compound  symmetry  theory  reflectance (450 nm) [%]  reflectance (550 nm) [%]  reflectance (633 nm) [%]  reflectance (650 nm) [%]
TaBS  No. 164  r2SCAN+rVV10  41  42  40  41
Y₆ZnSe₂S₃  No. 12  r2SCAN  33  45  46  47
KH2C10O8S4  P-1  r2SCAN  14  16  13  12
Pd8Cu2In  C2/m  r2SCAN  57  61  65  65
SrZn₂Si₂  No. 11  r2SCAN  57  49  48  48
RuRh₅  No. 65  r2SCAN  77  82  82  82
FePd3  Imm2  r2SCAN  62  63  66  66
Sc3IrCu  Cmcm  r2SCAN  34  43  50  51
ScRh3Al2  P4/mmm  r2SCAN  40  46  49  50
YSc₂Ni₄Si₄  No. 71  r2SCAN  47  49  50  50
CaIrSn  No. 189  r2SCAN  51  57  61  60
Ba2LaZn6  P6/mmm  r2SCAN  43  62  67  68
Hf₂CoAl₃  No. 194  r2SCAN  50  54  51  51
FeCo2SnN  P4/mmm  r2SCAN  51  54  51  51
RuPd₃In₄  No. 123  r2SCAN  39  43  58  59
FeZn₁₃  No. 12  r2SCAN  69  68  67  67
Y2ZrIr3  P-3m1  r2SCAN  37  43  53  55
Sr₂Pt₄CuP₃  No. 115  r2SCAN  45  46  47  47
Ti₄CuSnC₂  No. 187  r2SCAN  47  46  49  48
Ru₃Rh₂Pt  No. 12  r2SCAN  76  79  80  80
Y₃MgPd₁₂  No. 123  r2SCAN  57  51  44  43
CeOsSi₃  No. 107  r2SCAN  50  50  52  54
NdAsS  No. 62  r2SCAN  37  43  41  40
MgNiGe₂  No. 129  r2SCAN  59  55  52  52
La₂RhPd₃Si₄  No. 115  r2SCAN  47  45  53  52
SrIrSn₃  No. 107  r2SCAN  50  51  53  54
Y₄S₃  No. 166  r2SCAN+rVV10  45  70  68  69
MgV₂Rh₉  No. 123  r2SCAN  74  76  75  74
LuCu4Al8  I4/mmm  r2SCAN  67  66  65  65
Y₇In  No. 225  r2SCAN  46  53  63  65
MoCrIr2  P4/mmm  r2SCAN  59  63  64  64
PdZn₂Al₆  No. 71  r2SCAN  70  54  43  42